Simulation summary

We ran AM05 on SnAuPd (I4mm) and found that its computed band gap is 0.00 eV.